Computed values

| Formula | Symmetry | Case | Method | Result |
|---|---|---|---|---|
| ZrTiSe4 | P2/m | -1.5% biaxial strain in the (100) plane | vdW-DF2 | DOS within ~0.2 eV of EF 0.140 states/eV per atom; total energy per atom referenced to zero strain 4.656 meV/atom; direction-averaged in-plane stress σip (positive for tension) -1.841 GPa |
| Nb2WMo | Cmm2 | - | MS-PBEl | volume 16.6 A^3/atom |
| BaCaAg2Sn2 | Imm2 | -2.25% biaxial strain in the (100) plane | DFT (PBEsol) | volume 25.6 A^3/atom |
| Pd2AuZn3 | P4/mmm | - | HSE06 hybrid DFT | volume 14.8 A^3/atom |